Relaxed structures from a DFT study of interstitial Mn in Al4Sb3As (P-43m)

They can include metastable forms and reference structures, such as a clean host or a free molecule. Learned potentials proposed many of the starting structures, and made any amorphous part.

A periodic cell (Al24As6MnSb18, charge +3, net moment 4 μB), relaxed in DD-RSH-CAM:
49
Lattice="-6.0351 -6.0351 6.0351 -6.0351 6.0351 6.0351 -6.0351 0 -12.0703" pbc="T T T"
Sb -9.065 -0.027 -9.032
Al -7.531 1.434 -7.463
As -6.006 0.028 -6.071
Sb -9.093 -3.039 -6.023
Sb -9.07 2.999 -6.006
Al -10.738 -4.692 -4.649
Al -7.419 -1.374 -4.647
Al -10.661 1.434 -4.594
Al -4.599 1.435 -4.568
Sb -12.101 -3.034 -3.003
Mn -9.063 -3.033 -3.002
Sb -15.097 -0.018 -2.986
Sb -9.065 0.001 -3.004
Sb -3.029 -0.019 -3.02
Sb -12.086 2.995 -3.009
Sb -6.042 2.993 -2.999
Al -10.707 -1.375 -1.359
Al -4.59 -1.415 -1.416
Al -13.528 1.437 -1.438
Al -7.467 1.434 -1.413
Al -10.635 4.558 -1.435
Sb -9.034 -3.037 0.017
As -6.023 0.008 0.019
Sb -9.057 2.997 0.002
As -12.122 0.028 0.063
Al -13.526 -1.476 1.465
Al -1.494 -1.479 1.459
Al -7.445 -1.411 1.462
Al -10.598 1.434 1.457
Al -4.588 1.445 1.475
Al -7.5 4.557 1.472
Sb -6.046 -3.046 3.032
Sb -15.099 -0.018 3.031
Sb -9.061 -0.027 3.023
Sb -12.062 3.002 3.031
Sb -6.046 2.986 3.032
Al -7.515 -4.593 4.586
Al -10.596 -1.48 4.603
Al -4.645 -1.412 4.603
Al -7.504 1.444 4.589
Al -4.592 4.557 4.589
Al -13.424 1.344 4.679
As -6.068 0.007 6.044
Sb -9.086 2.986 6.027
As -6.106 5.962 5.998
Sb -9.041 -3.048 6.072
As -12.02 -0.074 6.099
Al -7.501 -1.414 7.481
Al -10.612 1.442 7.514

A periodic cell (Al24As6MnSb18, charge -3, net moment 2 μB), relaxed in DD-RSH-CAM with forces of up to 0.16 eV/Å left:
49
Lattice="-6.0351 -6.0351 6.0351 -6.0351 6.0351 6.0351 -6.0351 0 -12.0703" pbc="T T T"
Al -7.398 1.429 -7.589
Al -10.674 -1.422 -7.42
Sb -9.013 -2.968 -6.083
As -6.007 -0.01 -6.112
Sb -8.926 2.98 -6.094
Al -10.654 -4.861 -4.897
Al -10.539 1.416 -4.692
Al -4.594 1.413 -4.662
Al -7.473 -1.401 -4.636
Al -13.498 -1.479 -4.537
Sb -11.925 -3.135 -3.174
Sb -11.913 3.176 -3.233
Sb -3.103 -0.042 -3.058
Sb -6.061 -3.001 -3.04
Sb -15.062 0.026 -3.018
Sb -9.048 -0.005 -3.017
Sb -5.908 2.884 -2.888
Al -13.375 1.7 -1.677
Al -10.634 -1.521 -1.509
Al -10.532 4.609 -1.474
Al -4.642 -1.461 -1.425
Al -7.492 1.394 -1.39
Al -16.666 -1.213 -1.166
As -0.416 0.029 -0.081
Sb -9.049 -3.012 -0.003
As -12.01 -0.022 -0.038
Mn -14.613 0.063 -0.013
Sb -9.027 3.007 0.028
As -6.054 -0.019 0.071
Al -1.628 -1.447 1.434
Al -10.64 1.454 1.445
Al -7.509 -1.462 1.493
Al -4.66 1.485 1.526
Al -7.459 4.534 1.532
Al -13.368 -1.659 1.589
Sb -15.007 0.002 2.989
Sb -9.079 0.02 3.043
Sb -6.083 -3.017 3.08
Sb -3.089 0.004 3.056
Sb -5.954 3.1 3.178
Al -7.735 -4.495 4.528
Al -13.51 1.464 4.597
Al -7.505 1.485 4.604
Al -10.652 -1.387 4.66
Sb -9.143 -2.958 6.117
As -12.138 0.004 6.095
As -6.1 0.009 6.059
Sb -9.16 2.962 6.051
Al -10.692 1.418 7.546

A periodic cell (Al24As6MnSb18, charge +5), relaxed in DD-RSH-CAM with forces of up to 0.16 eV/Å left:
49
Lattice="-6.0351 -6.0351 6.0351 -6.0351 6.0351 6.0351 -6.0351 0 -12.0703" pbc="T T T"
Sb -9.057 -0.041 -9.021
Al -7.491 1.445 -7.478
As -6.006 0.031 -6.088
Sb -9.049 2.99 -6.013
Sb -9.096 -3.027 -5.9
Al -10.753 -4.703 -4.629
Al -7.38 -1.352 -4.62
Al -10.665 1.415 -4.615
Al -4.587 1.468 -4.645
Sb -3.023 0.024 -3.073
Sb -12.072 -3.019 -3.036
Mn -9.037 -2.968 -3.02
Sb -6.03 -3.019 -2.992
Sb -15.085 0.021 -2.96
Sb -9.053 -0.02 -3.011
Sb -12.07 2.986 -3.008
Sb -6.036 2.989 -3.038
Al -10.723 -1.358 -1.406
Al -4.581 -1.375 -1.422
Al -7.432 1.419 -1.417
Al -13.512 1.465 -1.39
Al -10.626 4.609 -1.442
Sb -8.998 -3.022 -0.131
As -5.99 0.025 0.02
Sb -9.055 2.987 -0.018
As -12.094 0.037 0.053
Al -13.506 -1.419 1.443
Al -7.424 -1.409 1.399
Al -10.611 1.445 1.449
Al -1.473 -1.456 1.454
Al -4.574 1.444 1.492
Al -7.462 4.587 1.461
Sb -6.034 -3.044 3.021
Sb -15.089 0.033 3.015
Sb -9.046 -0.039 2.99
Sb -6.035 2.996 3.023
Al -7.488 -4.581 4.607
Al -10.59 -1.453 4.589
Al -4.638 -1.414 4.638
Al -13.39 1.325 4.633
Al -7.491 1.44 4.556
Al -4.613 4.59 4.582
As -6.072 0.016 6.02
Sb -9.059 2.986 6.002
As -6.1 5.971 6
Sb -9.054 -3.048 6.07
As -12.008 -0.07 6.075
Al -7.485 -1.378 7.466
Al -10.621 1.449 7.468

A periodic cell (Al24As6MnSb18, charge -2, net moment 3 μB), relaxed in DD-RSH-CAM:
49
Lattice="-6.0351 -6.0351 6.0351 -6.0351 6.0351 6.0351 -6.0351 0 -12.0703" pbc="T T T"
Sb -9.042 -0.015 -9.053
Al -7.482 1.512 -7.536
As -5.959 0.139 -6.147
Sb -9.085 -2.997 -5.986
As -12.062 0.013 -6.032
Sb -9.041 3.028 -6.021
Al -10.766 -4.731 -4.715
Al -7.356 -1.313 -4.715
Al -13.492 -1.431 -4.599
Al -10.619 1.449 -4.581
Sb -3.056 -0.013 -3.061
Sb -12.017 -2.985 -3.041
Mn -9.046 -3.018 -3.023
Sb -6.085 -2.985 -2.992
Sb -15.044 -0.014 -2.971
Sb -9.052 -0.024 -3.014
Sb -12.066 3.025 -3.015
Al -10.61 4.609 -1.467
Al -4.609 -1.431 -1.432
Al -7.484 1.45 -1.449
Al -13.532 1.507 -1.408
Al -10.747 -1.316 -1.317
Sb -9.017 -2.995 -0.049
As -6.039 0.013 0.001
Sb -9.059 3.028 -0.009
As -12.144 0.139 0.118
Al -10.604 -4.527 1.413
Al -7.463 -1.437 1.439
Al -4.573 1.425 1.441
Al -13.528 -1.424 1.474
Al -10.622 1.51 1.504
Al -7.481 4.53 1.493
Sb -12.07 -3.011 3.017
Sb -6.034 -3.028 3.019
Sb -15.088 0.042 3.02
Sb -9.06 -0.014 3.021
Sb -6.035 2.946 3.022
Al -7.511 -4.626 4.532
Al -4.582 4.528 4.548
Al -10.575 -1.508 4.603
Al -4.605 -1.437 4.6
Al -7.497 1.425 4.602
Al -13.375 1.304 4.719
As -6.144 5.891 5.91
Sb -9.102 2.977 6.027
Sb -9.004 -3.058 6.051
As -11.957 -0.143 6.161
Al -10.595 1.406 7.545
Al -7.526 4.527 7.47

A periodic cell (Al24As6MnSb18, charge +5, net moment 4 μB), relaxed in DD-RSH-CAM with forces of up to 0.11 eV/Å left:
49
Lattice="-6.0351 -6.0351 6.0351 -6.0351 6.0351 6.0351 -6.0351 0 -12.0703" pbc="T T T"
Sb -9.053 -0.024 -9.044
Al -7.493 1.44 -7.473
As -6.004 0.038 -6.074
Sb -9.079 -3.021 -6.045
Sb -9.057 2.99 -6.015
Al -10.732 -4.668 -4.667
Al -7.398 -1.362 -4.654
Al -10.672 1.422 -4.619
Al -4.602 1.448 -4.587
Sb -12.103 -3.02 -3.028
Mn -9.048 -3.018 -3.018
Sb -15.081 -0.003 -2.989
Sb -9.054 0.017 -3.011
Sb -3.025 -0.003 -3.044
Sb -12.064 2.992 -3.018
Sb -6.041 2.993 -3.015
Al -10.702 -1.368 -1.374
Al -4.581 -1.386 -1.411
Al -13.501 1.445 -1.444
Al -7.429 1.426 -1.407
Al -10.641 4.606 -1.439
Sb -9.024 -3.023 0.014
As -12.097 0.037 0.039
As -5.999 0.016 0.02
Sb -9.051 2.992 -0.014
Al -13.491 -1.43 1.442
Al -7.418 -1.39 1.448
Al -1.45 -1.447 1.445
Al -10.611 1.438 1.444
Al -4.586 1.447 1.469
Al -7.458 4.596 1.46
Sb -6.034 -3.047 3.019
Sb -15.089 -0.002 3.017
Sb -9.054 -0.021 3.014
Sb -12.034 3.017 3.031
Sb -6.034 2.987 3.02
Al -7.481 -4.591 4.588
Al -10.61 -1.45 4.596
Al -4.65 -1.393 4.592
Al -7.484 1.449 4.573
Al -4.602 4.591 4.578
Al -13.407 1.366 4.669
As -6.068 0.016 6.018
Sb -9.062 2.985 6.021
As -6.082 5.98 5.99
Sb -9.046 -3.057 6.052
As -12.014 -0.053 6.079
Al -7.486 -1.386 7.45
Al -10.617 1.445 7.488

A periodic cell (Al24As6MnSb18, net moment 3 μB), relaxed in DD-RSH-CAM:
49
Lattice="-6.0351 -6.0351 6.0351 -6.0351 6.0351 6.0351 -6.0351 0 -12.0703" pbc="T T T"
Sb -9.047 -0.013 -9.049
Al -7.487 1.455 -7.501
As -5.975 0.069 -6.091
Sb -9.075 -3 -6.026
Sb -9.041 3.009 -6.027
Al -10.713 -4.679 -4.669
Al -7.395 -1.365 -4.677
Al -10.636 1.446 -4.595
Al -4.563 1.467 -4.589
Sb -12.065 -3.004 -3.026
Mn -9.047 -3.025 -3.019
Sb -6.037 -3.004 -3.005
Sb -15.085 -0.001 -3.004
Sb -9.052 -0.007 -3.015
Sb -3.018 -0.002 -3.028
Sb -12.073 3.013 -3.008
Sb -6.031 3.013 -3.022
Al -10.621 4.577 -1.452
Al -10.706 -1.367 -1.354
Al -4.592 -1.416 -1.434
Al -7.466 1.447 -1.435
Al -13.539 1.465 -1.441
Sb -9.028 -3 -0.005
As -6.017 0.026 0.01
Sb -9.062 3.009 -0.003
As -12.126 0.069 0.059
Al -7.453 -1.421 1.446
Al -13.516 -1.457 1.455
Al -10.616 1.454 1.469
Al -4.565 1.458 1.458
Al -7.492 4.548 1.471
Sb -6.033 -3.016 3.019
Sb -15.086 -0.01 3.018
Sb -9.055 -0.013 3.017
Sb -6.033 2.991 3.02
Al -7.486 -4.59 4.57
Al -10.587 -1.492 4.589
Al -4.615 -1.42 4.594
Al -7.503 1.459 4.582
Al -4.575 4.549 4.569
Al -13.427 1.356 4.675
Sb -9.016 -3.032 6.046
As -6.051 0.026 6.03
Sb -9.086 3.006 6.028
As -6.09 5.947 5.98
As -12.012 -0.089 6.093
Al -7.476 -1.418 7.473
Al -10.616 1.446 7.504
Al -7.515 4.544 7.486

A periodic cell (Al24As6MnSb18, net moment 5 μB), relaxed in DD-RSH-CAM:
49
Lattice="-6.0351 -6.0351 6.0351 -6.0351 6.0351 6.0351 -6.0351 0 -12.0703" pbc="T T T"
Sb -9.036 -0.019 -9.045
Al -7.476 1.502 -7.522
As -5.958 0.135 -6.118
Sb -9.093 -2.993 -6
Sb -9.036 3.018 -6.019
Al -10.753 -4.702 -4.712
Al -7.369 -1.348 -4.706
Al -13.503 -1.421 -4.596
Al -10.622 1.45 -4.584
Sb -3.039 -0.01 -3.051
Sb -12.032 -2.998 -3.044
Mn -9.051 -3.02 -3.016
Sb -6.069 -2.997 -2.991
Sb -15.063 -0.011 -2.983
Sb -9.054 -0.014 -3.012
Sb -12.069 3.026 -3.013
Al -10.613 4.602 -1.462
Al -4.599 -1.421 -1.437
Al -13.547 1.512 -1.423
Al -7.479 1.451 -1.448
Al -10.736 -1.35 -1.323
Sb -9.008 -2.993 -0.032
As -6.019 0.024 0.003
Sb -9.064 3.02 -0.013
As -12.147 0.137 0.09
Al -10.59 -4.521 1.427
Al -7.449 -1.423 1.447
Al -13.524 -1.433 1.466
Al -4.563 1.431 1.457
Al -10.625 1.5 1.49
Al -7.486 4.526 1.489
Sb -12.068 -3.009 3.016
Sb -6.036 -3.03 3.021
Sb -15.089 0.038 3.02
Sb -9.063 -0.02 3.012
Sb -6.037 2.961 3.022
Al -4.58 4.524 4.549
Al -7.497 -4.635 4.555
Al -10.561 -1.512 4.606
Al -4.616 -1.423 4.591
Al -7.509 1.434 4.587
Al -13.385 1.332 4.715
As -6.12 5.887 5.935
As -6.047 0.023 6.033
Sb -9.109 2.985 6.025
Sb -8.998 -3.054 6.056
As -11.977 -0.148 6.134
Al -10.608 1.402 7.522
Al -7.537 4.526 7.468

A periodic cell (Al24As6MnSb18, charge +1, net moment 6 μB), relaxed in HSE06:
49
Lattice="-6.0351 -6.0351 6.0351 -6.0351 6.0351 6.0351 -6.0351 0 -12.0703" pbc="T T T"
Sb -9.044 -0.016 -9.047
Al -7.49 1.473 -7.507
As -5.976 0.084 -6.1
Sb -9.075 -3.003 -6.009
Sb -9.043 3.015 -6.021
Al -10.725 -4.683 -4.683
Al -7.392 -1.358 -4.679
Al -10.632 1.447 -4.593
Al -4.568 1.479 -4.592
Sb -12.045 -3.005 -3.028
Mn -9.05 -3.011 -3.018
Sb -6.058 -3.005 -3.004
Sb -15.071 -0.011 -2.995
Sb -9.052 -0.008 -3.015
Sb -3.031 -0.011 -3.037
Sb -12.069 3.019 -3.014
Sb -6.035 3.018 -3.017
Al -10.614 4.586 -1.459
Al -10.709 -1.36 -1.352
Al -4.595 -1.427 -1.434
Al -7.47 1.447 -1.438
Al -13.534 1.478 -1.439
Sb -9.028 -3.003 -0.022
As -6.02 0.018 0.008
Sb -9.059 3.015 -0.009
As -12.126 0.084 0.069
Al -7.456 -1.428 1.447
Al -13.522 -1.448 1.462
Al -4.567 1.446 1.459
Al -10.612 1.472 1.475
Al -7.489 4.543 1.476
Sb -6.035 -3.022 3.02
Sb -15.087 0.027 3.019
Sb -9.057 -0.016 3.015
Sb -6.035 2.983 3.021
Al -7.499 -4.603 4.561
Al -10.582 -1.493 4.595
Al -4.611 -1.428 4.592
Al -7.501 1.447 4.582
Al -4.578 4.542 4.563
Al -13.413 1.352 4.687
As -6.047 0.018 6.031
Sb -9.086 2.999 6.025
As -6.1 5.941 5.964
Sb -9.018 -3.038 6.052
As -12.001 -0.094 6.109
Al -7.472 -1.426 7.472
Al -10.604 1.433 7.515
Al -7.519 4.543 7.48

A periodic cell (Al24As6MnSb18, charge +1, net moment 4 μB), relaxed in DD-RSH-CAM:
49
Lattice="-6.0351 -6.0351 6.0351 -6.0351 6.0351 6.0351 -6.0351 0 -12.0703" pbc="T T T"
Sb -9.045 -0.016 -9.043
Al -7.491 1.469 -7.499
As -5.975 0.084 -6.096
Sb -9.08 -3.006 -6.022
Sb -9.044 3.015 -6.022
Al -10.733 -4.685 -4.688
Al -7.385 -1.37 -4.685
Al -10.636 1.444 -4.598
Al -4.57 1.479 -4.589
Sb -12.061 -3.009 -3.032
Mn -9.049 -2.999 -3.02
Sb -6.041 -3.009 -3
Sb -15.072 -0.007 -2.997
Sb -9.053 -0.004 -3.014
Sb -3.03 -0.007 -3.036
Sb -12.068 3.017 -3.016
Sb -6.035 3.018 -3.016
Al -10.616 4.581 -1.457
Al -4.589 -1.418 -1.429
Al -7.466 1.444 -1.433
Al -13.531 1.477 -1.442
Al -10.718 -1.372 -1.344
Sb -9.022 -3.006 -0.01
As -6.016 0.021 0.01
Sb -9.057 3.015 -0.009
As -12.13 0.084 0.067
Al -7.448 -1.421 1.448
Al -13.522 -1.453 1.462
Al -4.566 1.446 1.463
Al -10.611 1.468 1.468
Al -7.489 4.546 1.479
Sb -6.035 -3.02 3.02
Sb -15.088 0.022 3.02
Sb -9.056 -0.016 3.011
Sb -6.035 2.986 3.021
Al -7.498 -4.601 4.563
Al -10.577 -1.49 4.593
Al -4.618 -1.42 4.59
Al -7.503 1.447 4.58
Al -4.577 4.546 4.559
Al -13.405 1.35 4.693
As -6.051 0.021 6.028
Sb -9.086 3.001 6.026
As -6.101 5.935 5.963
Sb -9.019 -3.036 6.052
As -11.999 -0.1 6.108
Al -7.477 -1.419 7.468
Al -10.606 1.435 7.512
Al -7.523 4.545 7.481
